With DFT (r2SCAN), we obtain for S substituting for W at the coincidence interface of tetragonal WSi2(110) with N-terminated TiN(111) (one solute atom per 0.71 nm², matched at 4:9 surface cells, rotated by 0.2°, TiN strained by 1.2% and 0.4%) (remark: not checked against measurements; an idealized interface, with no sites tried inside the TiN; a lower, rearranged form isn't counted) a fracture-surface segregation energy of a substitutional solute relative to bulk WSi2, solute on the WSi2 side (negative if bound) of -8.21 eV.